DFT results

DFT (r2SCAN) run on SrZnPd₄ (No. 65) finished: mass density = 8.786 g cm⁻³, mean NN distance = 2.695 angstrom, length of lattice vector a = 5.562 angstrom, lattice parameter b = 8.925 angstrom, unit-cell parameter c = 4.407 angstrom, average bond length from Zn to its 6 closest atoms = 2.627 angstrom
DFT (r2SCAN) run on Sn₅GeSi₃C (No. 8) finished: mass density = 5.082 g cm⁻³, mean NN distance = 2.399 angstrom, length of lattice vector a = 21.48 angstrom, lattice parameter b = 4.125 angstrom, unit-cell parameter c = 5.839 angstrom, β (conventional cell) = 105.6 °
DFT (r2SCAN) run on Ni₃In₂Bi (No. 191) finished: mass density = 9.650 g cm⁻³, mean NN distance = 2.653 angstrom, length of lattice vector a = 5.300 angstrom, unit-cell parameter c = 4.348 angstrom, avg. NN distance at the Bi site (6 neighbors) = 2.650 angstrom
DFT (r2SCAN) run on Ni₄TiGe₃ (No. 229) finished: mass density = 8.307 g cm⁻³, mean NN distance = 2.533 angstrom, length of lattice vector a = 5.849 angstrom, avg. NN distance at the Ti site (8 neighbors) = 2.533 angstrom
DFT (r2SCAN) run on SrPdCd₄ (No. 187) finished: mass density = 7.601 g cm⁻³, mean NN distance = 2.964 angstrom, length of lattice vector a = 5.894 angstrom, unit-cell parameter c = 4.675 angstrom, mean first-shell distance at the Cd site = 2.919 angstrom
DFT (r2SCAN) run on wolframite-type ScTaO₄ finished: mass density = 6.891 g cm⁻³, mean NN distance = 1.952 angstrom, length of lattice vector a = 4.806 angstrom, lattice parameter b = 5.690 angstrom, unit-cell parameter c = 5.111 angstrom, β (conventional cell) = 91.42 °
DFT (r2SCAN) run on Ba₂BeAs₂ (No. 36) finished: mass density = 4.671 g cm⁻³, mean NN distance = 2.678 angstrom, length of lattice vector a = 4.224 angstrom, lattice parameter b = 18.39 angstrom, unit-cell parameter c = 7.934 angstrom, average bond length from Ba to its 8 closest atoms = 3.387 angstrom
DFT (r2SCAN) run on W₂IrNiCu₂Al₂ (No. 115) finished: mass density = 12.30 g cm⁻³, mean NN distance = 2.580 angstrom, length of lattice vector a = 4.085 angstrom, unit-cell parameter c = 6.468 angstrom, avg. NN distance at the W site (14 neighbors) = 2.776 angstrom
DFT (PBEsol) run on Au₂CuPd₂Sn (No. 160) finished: mass density = 12.89 g cm⁻³, mean NN distance = 2.584 angstrom, length of lattice vector a = 4.328 angstrom, unit-cell parameter c = 18.80 angstrom, mean first-shell distance at the Pd site = 2.756 angstrom
DFT (r2SCAN) run on Hf₂Pt₂GeSn (No. 160) finished: mass density = 12.79 g cm⁻³, mean NN distance = 2.664 angstrom, length of lattice vector a = 4.414 angstrom, unit-cell parameter c = 21.66 angstrom, mean first-shell distance at the Hf site = 2.885 angstrom
DFT (r2SCAN) run on ordered Zn₀.₅Hg₀.₅Te (No. 115) finished: mass density = 6.793 g cm⁻³, mean NN distance = 2.707 angstrom, length of lattice vector a = 4.471 angstrom, unit-cell parameter c = 6.374 angstrom, avg. NN distance at the Zn site (4 neighbors) = 2.667 angstrom
DFT (r2SCAN) run on FrLiS (No. 63) finished: mass density = 3.952 g cm⁻³, mean NN distance = 2.654 angstrom, length of lattice vector a = 5.281 angstrom, lattice parameter b = 15.63 angstrom, unit-cell parameter c = 5.336 angstrom, avg. NN distance at the Li site (2 neighbors) = 2.218 angstrom
DFT (r2SCAN) run on CsScTe₂ (No. 160) finished: mass density = 4.935 g cm⁻³, mean NN distance = 3.176 angstrom, length of lattice vector a = 4.348 angstrom, unit-cell parameter c = 26.69 angstrom, avg. NN distance at the Sc site (6 neighbors) = 2.979 angstrom
DFT (r2SCAN) run on MoZnSb (No. 107) finished: mass density = 9.184 g cm⁻³, mean NN distance = 2.799 angstrom, length of lattice vector a = 3.416 angstrom, unit-cell parameter c = 8.776 angstrom, avg. NN distance at the Zn site (10 neighbors) = 2.848 angstrom
DFT (PBEsol) run on Lu₂B (No. 225) finished: mass density = 10.27 g cm⁻³, mean NN distance = 2.666 angstrom, length of lattice vector a = 6.157 angstrom, avg. NN distance at the Lu site (3 neighbors) = 2.666 angstrom
DFT (r2SCAN) run on Ba2CaZnO4 (Cmmm) finished: mass density = 5.256 g cm⁻³, mean NN distance = 2.296 angstrom, length of lattice vector a = 7.181 angstrom, lattice parameter b = 11.39 angstrom, unit-cell parameter c = 3.432 angstrom, average bond length from Ca to its 6 closest atoms = 2.582 angstrom